First-principles data

GGA-PBE run on Lu3HgN (Pm-3m) finished: net magnetic moment μ = 0.0 Bohr magnetons per atom